Computed values

LAK on r²SCAN geometries predicts that β-Ga₂O₃:Sc (C2/m) with [Sc] = 3.2×10²¹ cm⁻³ (8.33% of the Ga sites) (periodically repeated neutral dopants, site with 6 O neighbors, r2SCAN lattice constants of the pristine host, no SOC) (remark: not checked against measurements) has a shift of the valence band maximum on doping, referenced to the host atomic cores of -0.044 eV, a spectral weight retained by the valence band edge of 97 %, an atom-projected weight of Sc at the valence band edge EV of 0.3 %, a shift of the conduction band minimum on doping, referenced to the host atomic cores of 0.268 eV, a band-unfolding weight of the CBM state of 93 % and a CBM weight on Sc of 1.6 %.
rev-vdW-DF2 gives isolated Ti atom on a suspended pristine 1H-NbS₂ monolayer (remark: not checked against measurements) a penetration barrier through the sheet from the landing site of 3.21 eV.